DFT results

| formula | symmetry | method | mean electron effective mass [electron masses] |
|---|---|---|---|
| Cs₂TlVSe₄ | I-42m | r²SCAN | 1.47 |